With r2SCAN+rVV10, we obtain for C12H12O6P2Pb [C2/c, monoclinic] a mean Bader atomic volume of lead of 21.3 Å³, a mean Bader atomic volume of hydrogen of 5.8 Å³, a mean Bader atomic volume of carbon of 12.1 Å³, a mean Bader atomic volume of phosphorus of 3.5 Å³ and a mean Bader atomic volume of oxygen of 16.8 Å³. Calculations on GaTe4Y5 [I4/m, tetragonal] with r2SCAN+rVV10 yield a mean Bader atomic volume of yttrium of 17.3 Å³, a mean Bader atomic volume of gallium of 37.0 Å³ and a mean Bader atomic volume of tellurium of 40.4 Å³. Calculations on Li4SrYb2P4 [Immm] with r²SCAN yield a mean Bader atomic volume of lithium of 3.5 Å³, a mean Bader atomic volume of strontium of 19.1 Å³, a mean Bader atomic volume of ytterbium of 16.9 Å³ and a mean Bader atomic volume of phosphorus of 33.6 Å³. With r2SCAN+rVV10, we obtain for KTlTcBr6 [P-31c] a mean Bader atomic volume of potassium of 22.4 Å³, a mean Bader atomic volume of thallium of 33.3 Å³, a mean Bader atomic volume of technetium of 13.9 Å³ and a mean Bader atomic volume of bromine of 38.8 Å³. Calculations on Mn2Mo [P6_3/mmc, hexagonal] with r²SCAN yield a mean Bader atomic volume of molybdenum of 16.5 Å³ and a mean Bader atomic volume of manganese of 12.1 Å³. With r2SCAN+rVV10, we obtain for Rb3K4LiCl8 [C2/m] a mean Bader atomic volume of rubidium of 27.4 Å³, a mean Bader atomic volume of potassium of 21.7 Å³, a mean Bader atomic volume of lithium of 5.0 Å³ and a mean Bader atomic volume of chlorine of 39.4 Å³. With r2SCAN+rVV10, we obtain for AuS [C2/m] a mean Bader atomic volume of gold of 21.5 Å³ and a mean Bader atomic volume of sulfur of 20.9 Å³. With r²SCAN, we obtain for Ir2Si2Sr [P4/nmm, tetragonal] a mean Bader atomic volume of strontium of 16.1 Å³, a mean Bader atomic volume of iridium of 24.1 Å³ and a mean Bader atomic volume of silicon of 11.9 Å³. With r²SCAN, we obtain for F2In2O5Sr3 [I4/mmm, tetragonal] a mean Bader atomic volume of strontium of 18.1 Å³, a mean Bader atomic volume of indium of 11.1 Å³, a mean Bader atomic volume of oxygen of 14.8 Å³ and a mean Bader atomic volume of fluorine of 17.6 Å³. Calculations on Br4CoHg [P-42c, tetragonal] with r2SCAN+U+rVV10 yield a mean Bader atomic volume of mercury of 25.9 Å³, a mean Bader atomic volume of cobalt of 14.0 Å³ and a mean Bader atomic volume of bromine of 36.5 Å³. Calculations on B2La3N3Rh2 [I4/mmm, tetragonal] with r²SCAN yield a mean Bader atomic volume of lanthanum of 19.7 Å³, a mean Bader atomic volume of rhodium of 16.1 Å³, a mean Bader atomic volume of boron of 5.5 Å³ and a mean Bader atomic volume of nitrogen of 15.9 Å³. With r2SCAN+rVV10, we obtain for Bi2In4S9 [P2_1/m, monoclinic] a mean Bader atomic volume of bismuth of 23.1 Å³, a mean Bader atomic volume of indium of 15.9 Å³ and a mean Bader atomic volume of sulfur of 26.9 Å³. Calculations on BaGd2S4 [Pnma] with r2SCAN+rVV10 yield a mean Bader atomic volume of barium of 25.8 Å³, a mean Bader atomic volume of gadolinium of 16.8 Å³ and a mean Bader atomic volume of sulfur of 30.6 Å³. With r2SCAN+rVV10, we obtain for I6LaLi3 [C2, monoclinic] a mean Bader atomic volume of lithium of 4.3 Å³, a mean Bader atomic volume of lanthanum of 22.7 Å³ and a mean Bader atomic volume of iodine of 51.1 Å³. With r²SCAN, we obtain for SrSnIrO6 [P-31c] a mean Bader atomic volume of strontium of 17.8 Å³, a mean Bader atomic volume of tin of 10.3 Å³, a mean Bader atomic volume of iridium of 10.7 Å³ and a mean Bader atomic volume of oxygen of 15.3 Å³. Calculations on Ba2NpRb3Te6 [C2/m, monoclinic] with r2SCAN+rVV10 yield a mean Bader atomic volume of rubidium of 31.1 Å³, a mean Bader atomic volume of barium of 29.7 Å³, a mean Bader atomic volume of neptunium of 22.5 Å³ and a mean Bader atomic volume of tellurium of 55.6 Å³.